Simulation summary

## Si0.5Ge0.5(100)-(2×1) with one H per dimer atom, after substituting I for 0.8 H per nm², surface unit cell of 1.23 nm²
r2SCAN+rVV10 results
remark: from a provisional projection; one random arrangement of the alloy
mean I-Ge ICOHP (added I bonded to 1 Ge): -4.86 eV
mean I-Ge bond order ICOBI (added I bonded to 1 Ge): 0.91